Relaxed structures from a DFT study of an O vacancy near the interface of amorphous ZrO2 on amorphous SiO2

They can include metastable forms and reference structures, such as a clean host or a free molecule. Learned potentials proposed many of the starting structures, and made any amorphous part.

A periodic cell (O149Si35Zr40, charge +1, net moment 1 μB), relaxed in r2SCAN:
224
Lattice="11 0 0 0 11 0 0 0 24.5741" pbc="T T T"
O 7.04 3.808 0.075
Zr 8.019 7.453 0.115
Si 7.938 2.446 0.186
Zr 3.176 10.639 0.345
O 1.131 3.37 0.539
O 1.164 9.253 0.518
O 6.913 1.355 0.885
Zr 4.33 7.562 0.907
O 9.238 2.889 1.09
Zr 10.59 4.689 1.185
O 6.224 8.043 1.204
O 9.116 8.869 1.306
Zr 10.713 10.51 1.406
Zr 7.196 10.165 1.454
O 8.714 6.133 1.692
O 8.882 0.266 1.946
O 3.906 0.849 1.924
O 3.374 9.252 1.981
Zr 2.195 2.128 2.088
O 0.665 5.909 2.311
O 0.173 1.275 2.506
O 4.086 3.373 2.544
O 3.449 6.7 2.521
Zr 5.622 1.979 2.716
O 0.193 9.107 2.923
O 7.372 3.01 3.034
O 5.841 10.804 2.954
Zr 9.244 1.946 3.111
O 9.8 4.168 3.229
O 7.556 9.078 3.226
Zr 7.865 5.026 3.283
Zr 1.691 7.682 3.313
Zr 9.328 8.156 3.292
O 1.423 3.407 3.493
Zr 3.738 10.485 3.609
O 5.947 5.487 3.705
Zr 3.984 5.079 3.75
O 2.456 0.994 3.945
O 8.217 0.603 4.374
Zr 0.371 5.011 4.414
O 10.93 7.133 4.446
O 8.346 6.638 4.456
O 5.266 1.684 4.641
O 2.73 8.808 4.606
O 2.203 5.987 4.655
Zr 6.773 10.011 4.867
O 10.078 2.335 5.145
Zr 1.213 2.024 5.175
O 9.212 9.087 5.251
O 4.773 10.151 5.282
O 3.85 3.848 5.391
O 7.641 4.384 5.526
O 6.198 8.112 5.528
O 0.337 0.149 5.684
O 4.48 6.263 5.691
O 1.277 3.928 5.936
Zr 6.552 6.162 5.886
Zr 9.259 0.316 6.087
O 10.173 5.329 6.101
Zr 9.812 7.367 6.262
Zr 4.181 8.367 6.262
Zr 4.511 2.192 6.453
O 2.474 1.609 6.743
Zr 9.11 3.612 6.668
Zr 2.794 5.156 6.718
O 7.338 10.622 6.731
O 8.466 1.791 7.208
O 8.085 6.801 7.192
O 0.501 8.036 7.19
Zr 0.927 10.073 7.24
O 2.864 9.701 7.438
O 4.926 0.534 7.641
O 3.205 7.012 7.607
O 6.001 2.852 7.69
O 9.882 10.283 7.797
O 3.476 3.654 8.037
O 5.148 8.718 8.011
O 0.06 3.007 8.111
O 1.284 5.488 8.148
O 5.875 5.734 8.159
Zr 6.834 0.921 8.311
O 8.828 4.216 8.577
Zr 1.866 2.219 8.698
O 0.996 0.385 8.774
Zr 1.677 7.393 8.929
Zr 7.838 6.03 9.103
Zr 4.053 10.335 9.102
Zr 5.146 3.964 9.387
Zr 10.855 4.6 9.366
O 9.837 6.474 9.402
Zr 4.913 7.338 9.465
O 8.466 1.082 9.737
O 3.41 1.28 9.664
O 0.437 8.902 9.737
O 6.116 10.424 9.728
O 3.205 8.489 9.787
Zr 10.157 10.74 9.808
O 6.951 7.582 9.948
O 3.817 5.745 10.057
O 6.005 2.18 10.19
O 6.905 4.61 10.326
O 1.412 3.506 10.429
O 1.107 6.239 10.646
Zr 7.997 2.864 10.719
O 9.086 9.253 10.801
O 9.851 3.713 11.029
Zr 10.435 7.636 11.088
O 10.9 0.917 11.174
O 4.031 3.622 11.184
Zr 7.075 9.341 11.166
O 3.906 10.554 11.442
O 5.125 8.291 11.455
Zr 4.226 1.645 11.602
Zr 2.618 5.045 11.637
Zr 0.242 2.595 12.085
O 8.962 6.616 12.077
O 7.377 10.878 12.337
Si 4.197 9.268 12.378
O 2.379 1.885 12.525
O 7.954 2.391 12.607
O 0.399 7.82 12.769
O 5.504 1.583 13.086
Si 7.064 1.175 13.238
O 1.024 4.328 13.18
O 3.501 5.894 13.196
O 7.273 8.189 13.182
O 2.946 8.656 13.196
Si 8.4 7.03 13.515
O 5.235 9.722 13.577
O 0.313 1.832 13.943
Si 1.862 1.409 14.021
O 2.044 10.842 14.169
Si 0.081 7.587 14.328
Si 6.173 8.654 14.343
O 7.713 5.842 14.361
O 9.653 4.153 14.471
O 9.475 7.776 14.482
Si 0.25 4.561 14.633
Si 4.33 6.031 14.576
O 5.365 7.298 14.616
Si 2.335 9.327 14.556
O 7.467 0.895 14.773
O 5.071 4.601 14.8
O 0.453 6.136 14.889
O 2.783 2.177 15.081
O 0.98 8.662 15.116
Si 8.405 4.75 15.349
O 7.045 9.369 15.504
O 3.416 9.27 15.755
O 3.468 6.28 15.945
O 7.224 3.795 15.95
O 0.703 3.855 16.011
Si 7.66 10.834 15.957
Si 5.604 3.898 16.168
O 4.942 2.441 16.463
O 9.204 10.89 16.467
Si 3.389 1.995 16.568
O 9.125 5.452 16.613
O 3.081 0.5 17.065
O 0.299 1.426 17.066
Si 3.351 9.931 17.228
O 6.82 0.27 17.259
Si 0.894 2.938 17.322
O 5.066 4.816 17.416
Si 4.194 6.198 17.402
O 2.498 2.911 17.57
Si 9.987 0.667 17.663
O 5.305 7.349 17.658
O 4.747 9.836 17.953
Si 8.934 5.737 18.183
O 2.339 9.081 18.159
O 9.126 1.834 18.428
O 7.625 6.583 18.427
Si 6.148 10.388 18.414
O 3.075 6.486 18.544
O 0.16 3.474 18.672
O 10.205 6.571 18.715
Si 6.427 7.532 18.811
O 6.988 9.054 18.797
O 10.328 10.603 18.839
O 8.72 4.364 18.999
Si 2.581 7.887 19.237
Si 9.686 3.114 19.266
O 5.939 0.314 19.701
O 1.208 7.628 19.992
Si 10.66 7.262 20.089
O 5.88 7.101 20.282
Si 9.822 10.225 20.331
O 3.629 8.385 20.387
O 9.841 8.617 20.446
O 8.345 10.771 20.682
Si 6.956 0.562 20.909
O 9.677 2.856 20.883
O 7.187 2.145 21.014
O 10.46 6.211 21.321
Si 4.705 7.576 21.29
O 10.819 10.93 21.403
Si 8.362 2.878 21.837
O 3.911 6.321 21.951
O 7.861 4.371 22.201
O 6.226 0.067 22.259
O 5.396 8.549 22.412
O 1.044 1.961 22.662
Si 0.51 0.416 22.757
O 5.247 4.261 22.806
Si 10.564 6.678 22.863
O 0.945 7.579 22.936
O 1.815 10.338 22.947
O 2.655 4.083 23.021
Si 3.911 5.141 23.076
Si 6.034 9.803 23.211
O 8.51 2.086 23.267
Si 6.719 4.691 23.31
O 9.352 7.628 23.268
Si 1.67 8.794 23.633
Si 1.904 2.837 23.73
O 6.795 6.229 23.718
O 10.602 5.469 23.947
O 3.234 8.554 23.982
O 7.423 9.445 23.984
O 10.668 0.254 24.111
O 2.822 1.713 24.495
O 3.984 5.856 24.522
O 5.155 10.289 24.518

A periodic cell (O149Si35Zr40), relaxed in r2SCAN:
224
Lattice="11 0 0 0 11 0 0 0 24.5741" pbc="T T T"
O 5.164 10.168 0.025
O 7.009 3.695 0.07
Zr 8.007 7.375 0.129
Si 7.971 2.38 0.188
Zr 3.111 10.648 0.339
O 1.141 3.311 0.533
O 1.177 9.246 0.502
O 7.005 1.262 0.921
Zr 4.348 7.583 0.87
O 9.274 2.824 1.078
Zr 10.589 4.661 1.166
O 6.252 7.974 1.258
O 9.029 8.714 1.382
O 8.698 5.867 1.496
Zr 7.257 10.096 1.494
Zr 10.93 10.631 1.478
O 3.951 0.844 1.886
O 9.005 0.173 2.025
O 3.353 9.183 1.968
Zr 2.217 2.09 2.058
O 0.646 5.921 2.293
O 4.163 3.364 2.541
O 3.472 6.671 2.485
O 0.21 1.385 2.695
Zr 5.647 1.944 2.712
O 0.251 9.144 2.926
O 7.383 3.018 2.998
O 5.82 10.784 2.96
Zr 9.239 1.925 3.122
O 9.813 4.158 3.231
Zr 7.886 5.013 3.205
Zr 1.728 7.674 3.263
O 7.552 9.133 3.327
Zr 9.372 8.289 3.383
O 1.495 3.469 3.479
Zr 3.704 10.465 3.545
Zr 3.997 5.059 3.715
O 5.969 5.503 3.692
O 2.566 1.056 3.979
O 8.187 0.63 4.405
Zr 0.388 5.027 4.379
O 8.369 6.665 4.359
O 10.957 7.16 4.453
O 2.225 5.991 4.632
O 2.723 8.785 4.598
O 5.396 1.694 4.676
Zr 6.696 10.113 4.89
Zr 1.208 2.049 5.102
O 10.052 2.348 5.172
O 9.295 9.128 5.32
O 4.694 10.193 5.279
O 3.872 3.856 5.388
O 7.642 4.41 5.508
O 6.184 8.177 5.522
O 0.333 0.178 5.657
O 4.5 6.281 5.676
Zr 6.564 6.213 5.776
O 1.278 3.933 5.923
Zr 9.253 0.349 6.105
O 10.186 5.337 6.084
Zr 4.17 8.383 6.246
Zr 9.855 7.359 6.278
Zr 4.512 2.185 6.419
Zr 9.093 3.636 6.636
O 2.46 1.625 6.721
Zr 2.797 5.167 6.69
O 7.337 10.647 6.76
O 8.082 6.802 7.144
O 8.453 1.823 7.232
O 0.51 8.07 7.215
Zr 0.936 10.115 7.209
O 2.861 9.71 7.435
O 4.925 0.546 7.645
O 3.205 7.023 7.593
O 5.981 2.866 7.691
O 9.906 10.333 7.811
O 3.465 3.679 8.034
O 5.141 8.74 8.011
O 0.067 3.014 8.132
O 1.277 5.512 8.131
O 5.853 5.753 8.187
Zr 6.83 0.951 8.324
O 8.839 4.243 8.563
Zr 1.876 2.238 8.661
O 1.032 0.386 8.777
Zr 1.684 7.412 8.926
Zr 7.822 6.037 9.059
Zr 4.042 10.354 9.093
Zr 5.144 3.983 9.368
Zr 10.857 4.621 9.354
O 9.825 6.501 9.384
Zr 4.919 7.357 9.453
O 3.417 1.309 9.663
O 6.109 10.441 9.738
O 8.468 1.092 9.756
O 3.205 8.506 9.788
O 0.438 8.912 9.771
Zr 10.181 10.746 9.814
O 6.96 7.595 9.942
O 3.795 5.778 10.059
O 6.009 2.197 10.191
O 6.914 4.619 10.314
O 1.42 3.532 10.433
O 1.091 6.246 10.634
Zr 8.001 2.878 10.721
O 9.088 9.269 10.808
O 9.854 3.731 11.027
Zr 10.421 7.635 11.079
O 10.915 0.933 11.178
O 4.04 3.649 11.183
Zr 7.076 9.357 11.155
O 3.901 10.575 11.443
O 5.128 8.31 11.458
Zr 4.23 1.667 11.587
Zr 2.618 5.066 11.619
Zr 0.254 2.62 12.067
O 8.943 6.627 12.083
Si 4.193 9.286 12.372
O 7.368 10.876 12.361
O 2.387 1.904 12.525
O 7.947 2.396 12.612
O 0.395 7.786 12.768
O 5.497 1.593 13.087
Si 7.054 1.183 13.244
O 1.016 4.343 13.189
O 3.494 5.909 13.2
O 7.262 8.204 13.196
O 2.933 8.674 13.182
Si 8.386 7.042 13.518
O 5.213 9.734 13.59
O 0.311 1.853 13.933
Si 1.856 1.423 14.011
O 2.023 10.854 14.167
Si 0.072 7.577 14.327
Si 6.159 8.671 14.349
O 7.701 5.853 14.368
O 9.639 4.157 14.471
O 9.468 7.78 14.485
Si 2.318 9.338 14.541
Si 0.238 4.559 14.638
Si 4.32 6.043 14.577
O 5.354 7.311 14.629
O 7.445 0.915 14.79
O 5.063 4.612 14.805
O 0.437 6.134 14.916
O 2.774 2.18 15.084
O 0.968 8.665 15.103
Si 8.396 4.757 15.349
O 7.021 9.39 15.517
O 3.393 9.278 15.745
O 0.681 3.844 16.018
O 7.213 3.804 15.955
O 3.459 6.285 15.95
Si 7.645 10.852 15.971
Si 5.594 3.905 16.169
O 4.932 2.448 16.465
O 9.195 10.897 16.468
Si 3.379 2 16.57
O 9.123 5.454 16.612
O 3.076 0.505 17.071
O 0.291 1.415 17.089
Si 3.351 9.935 17.219
O 6.832 0.288 17.295
Si 0.88 2.932 17.33
O 5.054 4.816 17.421
Si 4.184 6.2 17.407
O 2.486 2.912 17.573
Si 9.968 0.666 17.676
O 5.298 7.348 17.664
O 4.763 9.839 17.909
Si 8.936 5.746 18.179
O 2.355 9.087 18.168
O 9.108 1.845 18.421
O 7.624 6.59 18.412
Si 6.144 10.388 18.428
O 3.067 6.487 18.549
O 0.148 3.472 18.68
O 10.207 6.583 18.705
Si 6.424 7.529 18.812
O 6.984 9.051 18.795
O 10.286 10.603 18.858
O 8.715 4.377 18.999
Si 2.59 7.892 19.248
Si 9.669 3.118 19.269
O 5.897 0.271 19.74
O 1.206 7.647 19.988
Si 10.664 7.259 20.09
O 5.887 7.091 20.28
O 3.646 8.377 20.394
Si 9.787 10.213 20.353
O 9.833 8.604 20.456
O 8.296 10.727 20.697
O 9.643 2.848 20.879
Si 6.913 0.519 20.954
O 7.158 2.102 21.034
O 10.479 6.181 21.295
Si 4.717 7.557 21.303
O 10.759 10.939 21.426
Si 8.337 2.846 21.845
O 3.919 6.29 21.928
O 7.822 4.33 22.222
O 6.198 0.031 22.313
O 5.421 8.508 22.43
O 1.03 1.948 22.654
Si 0.478 0.412 22.776
O 5.203 4.21 22.828
Si 10.579 6.621 22.85
O 0.915 7.585 22.909
O 1.778 10.328 22.919
O 2.615 4.089 22.994
Si 3.884 5.127 23.075
O 8.525 2.038 23.257
Si 6.676 4.627 23.342
O 9.325 7.508 23.263
Si 6.034 9.757 23.272
Si 1.658 8.785 23.611
Si 1.914 2.817 23.713
O 6.724 6.16 23.76
O 10.697 5.399 23.905
O 3.222 8.542 23.933
O 7.444 9.394 24.003
O 10.664 0.262 24.145
O 2.896 1.721 24.426
O 3.94 5.863 24.506

A periodic cell (O149Si35Zr40, charge +2), relaxed in r2SCAN:
224
Lattice="11 0 0 0 11 0 0 0 24.5741" pbc="T T T"
O 7.035 3.8 0.099
Zr 7.952 7.426 0.12
Si 7.927 2.435 0.182
Zr 3.301 10.651 0.319
O 1.336 9.488 0.539
O 1.106 3.427 0.564
O 6.888 1.349 0.882
Zr 4.298 7.512 0.899
O 9.23 2.865 1.098
Zr 10.541 4.716 1.198
O 6.174 8.08 1.181
O 9.065 8.859 1.29
Zr 10.604 10.422 1.289
Zr 7.17 10.172 1.45
O 8.679 6.151 1.735
O 8.86 0.273 1.939
O 3.78 0.825 1.944
O 3.475 9.276 1.948
Zr 2.173 2.219 2.133
O 0.301 1.127 2.268
O 0.633 5.901 2.337
O 3.404 6.697 2.528
O 4.047 3.366 2.565
Zr 5.615 1.983 2.747
O 0.157 9.03 2.831
O 5.804 10.835 2.934
Zr 9.246 1.934 3.105
O 7.388 2.962 3.064
O 9.779 4.155 3.237
O 7.532 9.092 3.219
Zr 7.846 5.011 3.335
Zr 1.645 7.649 3.336
Zr 9.288 8.133 3.298
O 1.346 3.384 3.512
Zr 3.7 10.47 3.636
O 5.929 5.47 3.685
Zr 3.971 5.098 3.783
O 2.428 1.013 3.971
O 8.227 0.598 4.362
Zr 0.331 5.008 4.451
O 8.321 6.639 4.479
O 10.902 7.133 4.468
O 2.715 8.814 4.579
O 5.277 1.706 4.656
O 2.172 5.98 4.672
Zr 6.756 10.017 4.874
O 10.094 2.308 5.12
O 9.202 9.087 5.245
Zr 1.226 2.014 5.255
O 4.759 10.165 5.286
O 3.809 3.834 5.388
O 7.63 4.391 5.539
O 6.179 8.116 5.526
O 0.35 0.137 5.739
O 4.472 6.253 5.69
Zr 6.549 6.172 5.937
O 1.256 3.938 5.954
Zr 9.264 0.294 6.088
O 10.146 5.336 6.125
Zr 9.802 7.382 6.292
Zr 4.167 8.375 6.279
Zr 4.515 2.211 6.487
Zr 9.105 3.601 6.697
Zr 2.782 5.156 6.74
O 7.328 10.626 6.721
O 2.483 1.619 6.797
O 8.471 1.778 7.2
O 8.073 6.833 7.217
O 0.501 8.026 7.197
Zr 0.908 10.062 7.318
O 2.859 9.718 7.44
O 4.93 0.544 7.645
O 3.196 7.019 7.604
O 6.013 2.863 7.699
O 9.851 10.284 7.819
O 3.487 3.664 8.046
O 5.144 8.723 8.008
O 0.047 3.014 8.108
O 1.288 5.481 8.163
O 5.883 5.747 8.158
Zr 6.836 0.929 8.322
O 8.811 4.223 8.581
Zr 1.858 2.23 8.747
O 0.969 0.411 8.82
Zr 1.681 7.386 8.95
Zr 7.842 6.05 9.133
Zr 4.061 10.345 9.114
Zr 5.144 3.979 9.408
Zr 10.845 4.605 9.377
O 9.847 6.486 9.384
Zr 4.912 7.348 9.479
O 8.46 1.11 9.743
O 3.41 1.285 9.671
O 0.44 8.915 9.713
O 6.12 10.435 9.727
O 3.205 8.501 9.785
Zr 10.131 10.775 9.838
O 6.949 7.606 9.948
O 3.814 5.76 10.062
O 6.001 2.196 10.197
O 6.897 4.634 10.345
O 1.396 3.513 10.441
Zr 7.983 2.883 10.744
O 1.104 6.245 10.657
O 9.084 9.269 10.812
O 9.838 3.735 11.037
Zr 10.433 7.654 11.082
O 10.867 0.939 11.216
O 4.022 3.634 11.189
Zr 7.069 9.354 11.185
O 3.915 10.563 11.445
O 5.12 8.299 11.452
Zr 4.211 1.654 11.621
Zr 2.618 5.059 11.669
O 8.953 6.618 12.037
Zr 0.224 2.621 12.12
O 7.377 10.9 12.337
Si 4.195 9.272 12.383
O 2.365 1.907 12.53
O 7.945 2.412 12.628
O 0.392 7.826 12.759
O 5.496 1.594 13.091
O 1.049 4.35 13.189
O 3.526 5.9 13.211
O 7.267 8.177 13.162
O 2.933 8.665 13.181
Si 7.056 1.19 13.251
Si 8.395 7.013 13.485
O 5.243 9.715 13.575
Si 1.865 1.425 14.033
O 0.319 1.865 13.972
O 2.036 10.855 14.142
O 7.722 5.814 14.323
Si 0.071 7.599 14.322
Si 6.189 8.653 14.344
O 9.688 4.163 14.477
O 9.463 7.759 14.456
Si 2.312 9.341 14.537
Si 4.356 6.027 14.596
O 5.387 7.298 14.637
Si 0.28 4.583 14.653
O 7.449 0.906 14.783
O 5.097 4.594 14.808
O 0.476 6.161 14.891
O 2.809 2.171 15.085
O 0.948 8.696 15.098
Si 8.426 4.755 15.343
O 7.09 9.369 15.478
O 3.394 9.269 15.726
Si 7.72 10.828 15.936
O 7.256 3.793 15.952
O 0.746 3.892 16.031
O 3.496 6.268 15.964
Si 5.634 3.881 16.171
O 9.285 10.924 16.369
O 4.983 2.415 16.452
Si 3.425 1.986 16.572
O 9.136 5.493 16.594
O 0.358 1.447 17.037
O 3.102 0.495 17.075
Si 3.384 9.925 17.201
O 6.957 0.22 17.293
Si 0.946 2.954 17.329
O 5.087 4.783 17.425
Si 4.214 6.164 17.424
Si 10.046 0.669 17.602
O 2.55 2.921 17.57
O 5.33 7.305 17.707
O 4.83 9.821 17.816
Si 8.978 5.736 18.176
O 2.41 9.072 18.167
O 9.194 1.812 18.417
Si 6.188 10.357 18.397
O 7.687 6.596 18.463
O 3.083 6.455 18.555
O 0.209 3.465 18.688
O 10.266 6.538 18.726
O 10.372 10.552 18.733
Si 6.45 7.485 18.858
O 6.964 9.021 18.889
O 8.757 4.344 18.954
Si 2.623 7.871 19.238
Si 9.724 3.102 19.256
O 5.938 0.328 19.647
O 1.25 7.653 20.013
Si 10.703 7.269 20.085
Si 9.863 10.226 20.232
O 5.908 6.996 20.316
O 3.691 8.348 20.381
O 9.865 8.621 20.409
O 8.397 10.814 20.563
Si 6.997 0.572 20.819
O 9.676 2.879 20.882
O 7.193 2.154 20.984
O 10.514 6.25 21.349
Si 4.731 7.511 21.296
O 10.877 10.954 21.277
Si 8.353 2.89 21.823
O 3.902 6.284 21.975
O 6.315 0.019 22.169
O 7.828 4.373 22.215
O 5.433 8.498 22.406
Si 0.482 0.382 22.686
O 0.944 1.954 22.71
O 5.213 4.205 22.841
Si 10.508 6.726 22.884
O 1.841 10.365 22.876
O 2.627 4.021 23.023
Si 3.876 5.091 23.087
O 0.835 7.69 23.081
Si 6.087 9.782 23.127
O 9.227 7.606 23.227
O 8.494 2.094 23.261
Si 6.682 4.663 23.327
Si 1.696 8.879 23.638
Si 1.824 2.826 23.755
O 6.707 6.198 23.764
O 10.559 0.071 23.965
O 10.55 5.521 23.979
O 3.25 8.541 23.963
O 7.418 9.444 23.995
O 5.157 10.365 24.364
O 3.912 5.801 24.538
O 2.681 1.666 24.56

A periodic cell (O149Si35Zr40, charge -1, net moment 1 μB), relaxed in r2SCAN:
224
Lattice="11 0 0 0 11 0 0 0 24.5741" pbc="T T T"
O 5.178 10.177 0.004
O 7 3.647 0.052
Zr 7.993 7.335 0.144
Si 7.982 2.347 0.181
Zr 3.138 10.648 0.34
O 1.158 3.295 0.526
O 1.207 9.274 0.515
O 7.033 1.222 0.918
Zr 4.33 7.56 0.885
O 9.284 2.781 1.066
Zr 10.581 4.643 1.16
O 6.234 7.958 1.248
O 8.681 5.786 1.438
O 8.995 8.658 1.395
Zr 7.27 10.071 1.499
Zr 10.984 10.668 1.504
O 3.968 0.843 1.872
O 3.4 9.189 1.949
O 9.044 0.137 2.046
Zr 2.265 2.119 2.055
O 0.592 5.959 2.244
O 4.192 3.35 2.524
O 3.452 6.651 2.495
O 0.238 1.431 2.741
Zr 5.664 1.926 2.716
O 0.254 9.185 2.937
O 7.389 3.009 2.973
O 5.82 10.778 2.961
Zr 9.238 1.918 3.127
O 9.82 4.125 3.231
Zr 7.907 4.998 3.198
Zr 1.71 7.648 3.287
O 7.54 9.134 3.331
O 1.587 3.543 3.444
Zr 9.39 8.345 3.41
Zr 3.696 10.458 3.554
Zr 3.998 5.038 3.723
O 5.972 5.488 3.662
O 2.598 1.084 3.972
Zr 0.416 5.081 4.328
O 8.369 6.676 4.34
O 8.171 0.635 4.401
O 10.948 7.201 4.465
O 2.743 8.813 4.604
O 5.419 1.704 4.685
O 2.27 6.005 4.694
Zr 6.696 10.129 4.894
Zr 1.184 2.087 5.044
O 10.016 2.318 5.18
O 4.697 10.215 5.292
O 3.873 3.853 5.392
O 9.257 9.155 5.355
O 7.65 4.406 5.488
O 6.187 8.199 5.515
O 0.327 0.19 5.625
Zr 6.592 6.233 5.718
O 4.545 6.279 5.69
O 1.275 3.909 5.926
Zr 9.247 0.364 6.106
O 10.186 5.345 6.072
Zr 4.176 8.382 6.235
Zr 9.858 7.363 6.275
Zr 4.497 2.178 6.41
Zr 9.108 3.651 6.613
O 2.443 1.608 6.702
Zr 2.771 5.179 6.672
O 7.328 10.664 6.773
O 8.07 6.786 7.14
O 8.444 1.841 7.239
O 0.505 8.105 7.222
Zr 0.955 10.151 7.175
O 2.867 9.709 7.434
O 3.193 7.032 7.583
O 4.917 0.552 7.653
O 5.963 2.87 7.695
O 9.926 10.36 7.809
O 3.453 3.675 8.039
O 5.139 8.739 8.015
O 1.258 5.527 8.136
O 0.062 3.013 8.157
O 5.828 5.75 8.241
Zr 6.828 0.964 8.319
Zr 1.88 2.246 8.623
O 8.844 4.253 8.553
O 1.05 0.38 8.778
Zr 1.677 7.429 8.915
Zr 7.808 6.027 9.052
Zr 4.03 10.36 9.087
Zr 5.133 3.987 9.36
Zr 10.851 4.63 9.357
O 9.805 6.505 9.407
Zr 4.916 7.362 9.454
O 3.408 1.317 9.668
O 6.102 10.442 9.741
O 8.462 1.084 9.761
O 3.199 8.513 9.792
O 0.431 8.915 9.798
Zr 10.196 10.74 9.806
O 6.958 7.592 9.954
O 3.771 5.791 10.064
O 6.002 2.196 10.2
O 6.921 4.605 10.32
O 1.421 3.546 10.442
O 1.08 6.259 10.639
Zr 8 2.87 10.722
O 9.082 9.272 10.807
O 9.849 3.729 11.034
Zr 10.415 7.636 11.085
Zr 7.073 9.362 11.141
O 10.912 0.93 11.182
O 4.039 3.659 11.191
O 5.126 8.315 11.471
O 3.897 10.583 11.452
Zr 4.234 1.677 11.574
Zr 2.61 5.075 11.607
Zr 0.262 2.623 12.05
O 8.949 6.625 12.116
Si 4.19 9.294 12.376
O 7.354 10.866 12.377
O 2.389 1.902 12.528
O 7.937 2.39 12.617
O 0.386 7.803 12.782
O 5.487 1.593 13.097
Si 7.042 1.181 13.247
O 1.005 4.348 13.19
O 3.485 5.914 13.205
O 7.255 8.206 13.209
O 2.926 8.682 13.183
Si 8.384 7.054 13.54
O 5.199 9.738 13.607
O 0.309 1.866 13.931
Si 1.849 1.426 14.007
O 1.997 10.856 14.18
Si 0.064 7.583 14.335
O 7.7 5.868 14.401
Si 6.151 8.675 14.353
O 9.627 4.151 14.477
O 9.462 7.798 14.509
Si 2.309 9.34 14.542
Si 0.227 4.558 14.631
Si 4.311 6.047 14.576
O 5.347 7.314 14.641
O 7.436 0.919 14.798
O 5.059 4.617 14.81
O 0.415 6.133 14.918
O 2.77 2.175 15.088
O 0.971 8.656 15.121
Si 8.394 4.756 15.36
O 7.013 9.393 15.527
O 3.389 9.288 15.743
O 0.679 3.849 16.014
O 7.208 3.807 15.967
O 3.449 6.283 15.952
Si 7.644 10.853 15.973
Si 5.588 3.908 16.172
O 4.927 2.449 16.47
O 9.198 10.899 16.466
Si 3.373 2.001 16.571
O 9.138 5.432 16.625
O 3.073 0.51 17.086
O 0.291 1.421 17.086
Si 3.352 9.939 17.216
O 6.848 0.285 17.309
Si 0.877 2.939 17.325
O 5.045 4.816 17.426
Si 4.172 6.197 17.408
O 2.482 2.918 17.573
Si 9.969 0.671 17.673
O 5.28 7.347 17.674
O 4.771 9.844 17.893
Si 8.937 5.746 18.185
O 2.364 9.087 18.169
O 9.11 1.852 18.415
O 7.615 6.587 18.383
Si 6.146 10.383 18.432
O 3.05 6.48 18.548
O 0.144 3.48 18.675
O 10.2 6.592 18.711
Si 6.418 7.519 18.812
O 6.976 9.041 18.804
O 10.296 10.61 18.856
O 8.714 4.384 19.016
Si 2.592 7.89 19.248
Si 9.668 3.121 19.27
O 5.891 0.265 19.742
O 1.205 7.665 19.987
Si 10.665 7.264 20.097
O 5.892 7.066 20.278
O 3.659 8.364 20.385
Si 9.794 10.217 20.351
O 9.829 8.608 20.453
O 8.301 10.734 20.671
Si 6.918 0.518 20.948
O 9.648 2.842 20.876
O 7.162 2.102 21.019
O 10.495 6.182 21.292
Si 4.725 7.545 21.305
O 10.76 10.935 21.429
Si 8.34 2.838 21.844
O 3.923 6.281 21.927
O 7.819 4.317 22.221
O 6.223 0.023 22.309
O 5.433 8.509 22.41
O 1.034 1.936 22.65
Si 0.483 0.402 22.785
O 5.195 4.188 22.817
Si 10.582 6.599 22.859
O 0.892 7.602 22.927
O 1.783 10.319 22.911
O 2.611 4.077 22.968
Si 3.88 5.112 23.072
O 8.531 2.015 23.242
Si 6.666 4.601 23.343
O 9.303 7.452 23.263
Si 6.052 9.747 23.269
Si 1.664 8.788 23.624
Si 1.923 2.807 23.706
O 6.695 6.132 23.761
O 10.733 5.361 23.877
O 3.228 8.525 23.926
O 7.454 9.369 23.998
O 10.671 0.253 24.151
O 2.925 1.72 24.402
O 3.921 5.838 24.504
